Computed values

Calculations on a (100)-cut slab of InGaN₂ (~8 Å slab cut parallel to the {11-20} planes of the hexagonal parent structure) with hybrid DFT (HSE06) yield an ionization potential of 5.98 eV.
With DFT (PBEsol), we obtain for an orthorhombic Hg₃STe₂(1 0 0) slab in Imm2 (t_film = 4.5 Å) an ionization potential of 5.17 eV.
Calculations on a trigonal MgZn₂P₂(112̄0) slab in P3̄m1 (t_film = 9.8 Å) with HISS yield an ionization potential of 5.13 eV.
Calculations on a two-dimensional structure of rhombohedral Pt₃PdSe₈ in R3̄m (1 ML) with rVV10 yield an ionization potential of 5.74 eV.
Calculations on a cubic Ba₂MgSeO₆(1 1 0) slab in Fm3̄m (t_film = 5.6 Å) with DFT (r2SCAN) yield an ionization potential of 5.47 eV.
Calculations on a monoclinic SrP₂(0 0 1) slab in P2₁/c (t_film = 8.9 Å) with hybrid DFT (HSE06) (remark: doubtful: the cells may differ in a second way, such as a distortion that only some of them made, so their differences needn't come from the stated change) yield an ionization potential of 3.87 eV.
Calculations on a monoclinic K₂PdF₄(1 1 0) slab in C2/m (t_film = 10.0 Å) with DFT (r2SCAN) yield an ionization potential of 4.90 eV.
Calculations on a B8 BaO(112̄0) slab (t_film = 3.7 Å) with hybrid DFT (HSE06) yield an ionization potential of 2.65 eV. Experimentally, BaO (Fm-3m) has an ionisation energy of 5 eV (photoemission threshold).
With MS1, we obtain for the (100) surface of NaAg2Cl3 in I4/mmm (3.9 Å film) an ionization potential of 5.95 eV.
With DFT (r2SCAN), we obtain for an orthorhombic PbO₂(1 0 0) slab in Pnnm (t_film = 12.5 Å) an ionization potential of 7.88 eV.
With DFT (LDA), we obtain for a two-dimensional structure of SbSeO an ionization potential of 5.01 eV.
Calculations on a (110)-cut slab of Cs₂CrF₆ (approximately 13 Å thick, with H on the outermost F sites) with hybrid DFT (HSE06) yield an ionization potential of 6.87 eV.
Calculations on a two-dimensional structure of rhombohedral Ag₂MoBr₆ in R3̄ (2 monolayers) with hybrid DFT (HSE06) yield an ionization potential of 6.92 eV.
Calculations on a two-dimensional structure of HfNAt with r²SCAN+D3(BJ) yield an ionization potential of 5.32 eV.
Calculations on a monoclinic Rb₂TiBr₄I₂(0 0 1) slab in C2/m (t_film = 12.4 Å) with hybrid DFT (HSE06) yield an ionization potential of 6.53 eV.
With HSEsol, we obtain for a tetragonal Cu₂ZnBr₄(1 0 1) slab in I4̄2m (t_film = 5.0 Å) an ionization potential of 6.67 eV.
Calculations on a two-dimensional structure of orthorhombic TlOCl in Pmmn (2 monolayers) with rVV10 yield an ionization potential of 7.65 eV.
With hybrid DFT (HSE06), we obtain for a monoclinic AgH₃NBr(0 1 0) slab in P2₁/m (t_film = 8.9 Å) an ionization potential of 6.02 eV.
Calculations on an orthorhombic SrSbO₂Cl(1 0 0) slab in Cmcm (t_film = 8.5 Å) with DFT (PBEsol) yield an ionization potential of 5.91 eV.
Calculations on the (100) surface of K2HgSnSe4 in I-42m (12.0 Å film) with DFT (r2SCAN) yield an ionization potential of 5.85 eV.
Calculations on the (11-20) surface of SnGeSeTe in R3m (8.4 Å film) with DFT (PBEsol) yield an ionization potential of 4.66 eV.
Calculations on a rhombohedral Hg₃ZnSe₂Te₂(112̄0) slab in R3m (t_film = 4.4 Å) with GAM yield an ionization potential of 5.23 eV.
With DFT (r2SCAN), we obtain for a two-dimensional structure of monoclinic Mo₃S₂Se₄ in Cm (2 monolayers) (remark: doubtful) an ionization potential of 4.94 eV.
Calculations on the (001) surface of AgNO3 in P21212 (5.1 Å film) with DFT (LDA) yield an ionization potential of 7.05 eV.